DFT results

crystal; symmetry; theory; remark; energy of mixing ΔE_mix (reference states: Cs6OTe2 and Cs6OS2, both in space group P-3m1) [meV/atom]
Cs6OSTe; P3m1; DFT-PBEsol; doubtful: the cell and its end members may not have kept one structure; 11.73